Simulation summary

Q: What does DFT-r2SCAN give for Pt2Al in Pnma?
A: The shear modulus is 65 GPa and the Young's modulus is 177 GPa.

Q: What does r2SCAN+U give for Ca2FeAlO6 in P21/c?
A: The shear modulus is 103 GPa and the Young's modulus is 259 GPa.

Q: What does r2SCAN+U give for CuMg4O5 in I4/m?
A: The shear modulus is 110 GPa and the Young's modulus is 269 GPa.

Task: estimate the DFT-r2SCAN result for L21 Ru2VGe.
Answer: shear modulus 120 GPa and Young's modulus 311 GPa

Q: What does DFT-r2SCAN give for Ni5PtN2 in Cmmm?
A: The shear modulus is 76 GPa and the Young's modulus is 206 GPa.

Q: What does r2SCAN+rVV10 give for Cs7Ca2H11 in I4/mmm?
A: The shear modulus is 9 GPa and the Young's modulus is 23 GPa.

Q: What does r2SCAN+rVV10 give for As4S3 (tetraarsenic trisulfide) in R3m?
A: The shear modulus is 9 GPa and the Young's modulus is 21 GPa.

Task: estimate the DFT-r2SCAN result for MoPt3 in I4/mmm.
Answer: shear modulus 125 GPa and Young's modulus 327 GPa

Task: estimate the r2SCAN+rVV10 result for AlW3Te6 in Imm2.
Answer: shear modulus 41 GPa and Young's modulus 105 GPa

Q: What does r2SCAN+rVV10 give for LuSb3Se6 in P21/c?
A: The shear modulus is 12 GPa and the Young's modulus is 32 GPa.

Q: What does DFT-r2SCAN give for SiS2 in C2/c?
A: The shear modulus is 14 GPa and the Young's modulus is 34 GPa.

Task: estimate the r2SCAN+rVV10 result for Bi2RuSbO6(SeO4)2 in P-31c.
Answer: shear modulus 23 GPa and Young's modulus 57 GPa

Q: What does DFT-PBEsol give for Zr2Ta3Hg2C4 in P-3m1?
A: The shear modulus is 94 GPa and the Young's modulus is 243 GPa.

Task: estimate the DFT-r2SCAN result for Ti2Ga5Ge in P4/mmm.
Answer: shear modulus 82 GPa and Young's modulus 198 GPa

Q: What does r2SCAN+rVV10 give for Cs3K2Mg4F13 in I4/mmm?
A: The shear modulus is 33 GPa and the Young's modulus is 84 GPa.

Q: What does DFT-r2SCAN give for KTa8C4Se8 in P-3m1?
A: The shear modulus is 25 GPa and the Young's modulus is 63 GPa.

Q: What does DFT-r2SCAN give for Sc2HfN3 in P-3m1?
A: The shear modulus is 175 GPa and the Young's modulus is 420 GPa.

Q: What does r2SCAN+rVV10 give for Sr5Al5Ge in P-6m2?
A: The shear modulus is 24 GPa and the Young's modulus is 60 GPa.

Q: What does DFT-r2SCAN give for Ag2TiAl in P4mm?
A: The shear modulus is 51 GPa and the Young's modulus is 133 GPa.

Task: estimate the DFT-r2SCAN result for MgZr12Al3 in P4/mmm.
Answer: shear modulus 54 GPa and Young's modulus 137 GPa

Task: estimate the DFT-r2SCAN result for ordered CoGa0.25Al0.75 in Im-3m.
Answer: shear modulus 127 GPa and Young's modulus 308 GPa

Task: estimate the DFT-r2SCAN result for LiAlTi2O6 in R3.
Answer: shear modulus 91 GPa and Young's modulus 231 GPa

Task: estimate the DFT-r2SCAN result for Sr4Al6WO16 in I-43m.
Answer: shear modulus 45 GPa and Young's modulus 116 GPa

Task: estimate the DFT-r2SCAN result for SrBe2As2 in P-3m1.
Answer: shear modulus 49 GPa and Young's modulus 119 GPa